formula & space group & case & functional & result \\
\hline
hexagonal ZrMo$_3$S$_8$ & P$\bar{6}$m2 & Bi$_{Mo}$ (site 2 of 2), 1 in 9 & r²SCAN+D3(BJ) & lattice constant a 3.335 Å; lattice constant c 24.44 Å; mean distance from the doped site to its 6 nearest neighbours 2.720 Å; change in volume per atom 3.730 % \\
rhombohedral La$_3$BiO$_6$ & R$\bar{3}$ & Sr$_{La}$, 1 in 12 & PBEsol & lattice constant a 10.20 Å; lattice constant c 11.79 Å; mean distance from the doped site to its 6 nearest neighbours 2.523 Å; change in volume per atom -0.272 % \\
monoclinic ordered AlTa$_{0.5}$Nb$_{0.5}$O$_4$ & Cm & Sn$_{Al}$ (site 1 of 2), 1 in 8 & r²SCAN & lattice constant a 12.24 Å; lattice constant b 3.790 Å; lattice constant c 6.536 Å; mean distance from the doped site to its 6 nearest neighbours 2.031 Å; change in volume per atom 2.261 % \\
tetragonal NbCu$_2$Zn$_3$ & P4/mmm & - & r²SCAN & lattice constant a 2.853 Å; lattice constant c 9.999 Å \\
cubic Ba$_2$SrSeO$_6$ & Fm$\bar{3}$m & H$_{O}$, 1 in 24 & r²SCAN & lattice constant a 8.408 Å; mean distance from the doped site to its nearest neighbour 1.958 Å; change in volume per atom 1.076 % \\
Ti5Mo5Ge3Si3 & Cm & Zr substituting for Ti (next to 2 Ge, 2 Mo, 3 Si and 4 Ti), 1 in 10 & r²SCAN & lattice constant a 9.135 Å; lattice constant b 9.111 Å; lattice constant c 7.391 Å; mean distance from the doped site to its 11 nearest neighbours 2.873 Å; change in volume per atom 1.169 % \\
tetragonal Ti$_2$Rh & I4/mmm & Na$_{Ti}$, 1 in 18 & r²SCAN & lattice constant a 3.065 Å; lattice constant c 9.843 Å; mean distance from the doped site to its 14 nearest neighbours 2.947 Å; change in volume per atom 1.101 % \\
double perovskite NaMgLaWO$_6$ & C2/m & Pb$_{Na}$, 1 in 4 & r²SCAN & lattice constant a 7.823 Å; lattice constant b 7.918 Å; lattice constant c 7.863 Å; mean distance from the doped site to its 4 nearest neighbours 2.624 Å; change in volume per atom 1.340 % \\